We ran DFT (r2SCAN) on Zn2LaSi2 (P4/mmm) and found that its resistivity from phonons at 300 K (in the basal plane) is 17.22 μΩ cm, its resistivity from phonons at 300 K (along c) is 16.41 μΩ cm, its electron-phonon coupling constant λ is 0.426 and its electrons' mean free path at 300 K is 10.85 nm.